trigonal Ge₃Sn₈C in P3m1; r²SCAN; calculated band gap: 0.00 eV